Formula  System  Method  Quadrupole coupling eQVzz/h of ²⁷Al [MHz]  Net spin on the atom (in its Voronoi cell) [electrons]
alpha-Al2O3  Na_Al defect, charge 0, spin 1, about C1 symmetry, nucleus: Al with 6 O at 1.81 to 2.02 Å, 1.88 Å from the atom with the most spin, mean of 2 alike  PBEsol on HSE06 geometries  -5.53  -0.003
wurtzite AlN  V_N–Hf_Al pair, charge +1, spin 1/2, about Cs symmetry, nucleus: Al with 3 N at 1.86 to 1.89 Å, 2.98 Å from the atom with the most spin  r²SCAN on HSE06 geometries  13.4  0.031